First-principles data

Crystal; Symmetry; System; Functional; Remark; Result
Nb₃AsP₂; C2; under biaxial strain of -1.6% in the (001) plane; r2SCAN meta-GGA; -; "longest distance from P to its first shell of neighbours 2.592 Å; strain normal to the (001) plane 0.691 %"
ordered Ta₀.₅Nb₀.₅P; Pmm2; under biaxial strain of -2% in the (001) plane; DFT (PBEsol); -; "longest distance from P to its first shell of neighbours 2.505 Å; strain normal to the (001) plane 2.009 %"
InGa₇PAs₇; Cm; under biaxial strain of +2% in the (001) plane; DFT (PBE); -; "longest distance from P to its first shell of neighbours 2.485 Å; strain normal to the (001) plane -1.185 %"
GaAl4P3As2; Imm2; +2% biaxial strain in the (001) plane; DFT (PBE); -; "longest distance from P to its first shell of neighbours 2.423 Å; strain normal to the (001) plane -1.909 %"
In2PSb; Cm; -0.5% biaxial strain in the (001) plane; DFT-LDA; -; "longest distance from P to its first shell of neighbours 2.785 Å; strain normal to the (001) plane 0.481 %"
Ga₂Al₂PAs₃; Cm; uniaxial [100] strain of -2%; DFT (PBEsol); -; "longest distance from P to its first shell of neighbours 2.392 Å; mean transverse strain 0.438 %"
ordered AlP₀.₂₅As₀.₇₅; Pmm2; under biaxial strain of -1.6% in the (001) plane; DFT (PBEsol); -; "longest distance from P to its first shell of neighbours 2.383 Å; strain normal to the (001) plane 1.608 %"
Ga₃PAs₂; Pmm2; -; DFT (PBEsol); -; longest distance from P to its first shell of neighbours 2.381 Å
K₂MnPI; Ima2; under biaxial strain of +2% in the (100) plane; DFT (PBE); not the ground state; "longest distance from P to its first shell of neighbours 2.370 Å; strain normal to the (100) plane -1.212 %"
β-tungsten diphosphide; -; under biaxial strain of -0.5% in the (100) plane; DFT (PBE); -; "longest distance from P to its first shell of neighbours 2.162 Å; strain normal to the (100) plane 0.321 %"
TaNbAsP; Imm2; under biaxial strain of -2.4% in the (010) plane; DFT (PBEsol); -; "longest distance from P to its first shell of neighbours 2.535 Å; strain normal to the (010) plane 2.316 %"
Cu₂SnP₂Cl₂; Fmm2; uniaxial [001] strain of +1.2%; PBE+D3(BJ); -; "longest distance from P to its first shell of neighbours 2.244 Å; mean transverse strain -0.248 %"
Al₄PAs₂Sb; Pmm2; under biaxial strain of +1% in the (001) plane; DFT (PBEsol); -; "longest distance from P to its first shell of neighbours 2.425 Å; strain normal to the (001) plane -1.048 %"
ordered GaP₀.₅As₀.₅; Pm; under biaxial strain of +1.2% in the (010) plane; DFT-LDA; -; "longest distance from P to its first shell of neighbours 2.394 Å; strain normal to the (010) plane -0.627 %"
InGaPSb; Pmm2; under biaxial strain of +2% in the (001) plane; DFT (PBEsol); -; "longest distance from P to its first shell of neighbours 2.587 Å; strain normal to the (001) plane -2.009 %"
ordered NbAs₀.₂₅P₀.₇₅; C2; uniaxial [010] strain of -2.4%; DFT (PBE); -; "longest distance from P to its first shell of neighbours 2.579 Å; mean transverse strain 0.621 %"